Computed values

Crystal & Space group & Case & Method & Result \\
\hline
Ta$_{3}$Zr$_{2}$Fe$_{2}$ & C2/m & +1.2% biaxial strain in the (001) plane & vdW-DF2 & electronic DOS in a window of about ±0.2 eV centered on the Fermi energy 0.977 states/eV per atom \\
C$_{5}$H$_{5}$FBrN & P2$_{1}$/m & at 6 GPa & rVV10 & electron effective mass 1.24 m_0 \\